Computed values

r²SCAN+D3(BJ)-ATM gives S1 Se3 Ta1 W1 (P3m1) (remark: doubtful) a density of states within about 0.4 eV of the Fermi energy of 0.361 states/eV per atom.
GGA-PBE predicts that Ca1 F2 (Fm-3m) has a computed largest energy gap near the Fermi level of 7.407 eV and a computed occupied-unoccupied gap of 7.407 eV. As measured, Ca1 F2 (Fm-3m) has a band gap of 12.1 eV.
r²SCAN gives Bi1 Sb1 Sn1 Te4 (R3m) a computed Eg^dir of 0.419 eV.
rSCAN predicts that the BC8 Ge (1 1 0) surface (film thickness: 7.4 Å, termination: H) (remark: doubtful: it includes the strain energy of another functional's geometry) has a surface formation energy with respect to the bulk and H2 molecules of 0.310 J/m².